Within DFT (r2SCAN), Sr2AgO2Br (space group R-3m) is found to have a lattice constant a of 4.021 Å, a lattice constant c of 29.92 Å, a density of 4.697 g/cm³ and a mean distance to the nearest neighbour of 2.365 Å. rhombohedral TiSe2 (space group No. 166) was studied in r2SCAN+D3(BJ), where its lattice constant a equals 3.535 Å, its lattice constant c equals 18.68 Å, its density equals 5.071 g/cm³, its mean distance to the nearest neighbour equals 2.547 Å, its shortest distance from Se to its first shell of neighbours equals 2.547 Å and its longest distance from Se to its first shell of neighbours equals 2.547 Å. When TiSe2 (hexagonal, P-3m1) is measured, the density is 5.26 g/cm³.